Calculated properties

| Crystal | Space group | System | Method | Remark | Result |
|---|---|---|---|---|---|
| monoclinic HfO2 | No. 14 | Va(O)-Ca(Hf) pair, most favourable atomic arrangement for each defect charge | DFT-HSE06 | the supercell may bias an open shell's anisotropy; its two charges lie on unlike sites or axes; not checked against measurements | ε(0/-1) − E_VBM at ΔV/V = -1.5% (hydrostatic) 4.319 eV; ε(0/-1) − E_VBM at ΔV/V = +1.5% (hydrostatic) 4.311 eV; (0/-1) charge transition level above the VBM at -2% biaxial strain in the (001) plane 4.350 eV; (0/-1) charge transition level above the VBM at +2% biaxial strain in the (001) plane 4.316 eV; ε(0/-1) − E_VBM under [100] uniaxial stress at -1% strain 4.348 eV; ε(0/-1) − E_VBM under [100] uniaxial stress at +1% strain 4.271 eV |
| wurtzite AlN | No. 186 | Li(Al)-Ge(Al) pair, most favourable atomic arrangement for each defect charge | DFT-HSE06 | not checked against measurements | ε(0/-1) − E_VBM at ΔV/V = -1.5% (hydrostatic) 1.348 eV; ε(0/-1) − E_VBM at ΔV/V = +1.5% (hydrostatic) 1.360 eV; (0/-1) charge transition level above the VBM at -2% biaxial strain in the (001) plane 1.465 eV; (0/-1) charge transition level above the VBM at +2% biaxial strain in the (001) plane 1.209 eV; CTL (0/-1) from the valence band edge at -1% strain, [100] uniaxial loading, most favourable orientation 1.381 eV; CTL (0/-1) from the valence band edge at +1% strain, [100] uniaxial loading, most favourable orientation 1.328 eV |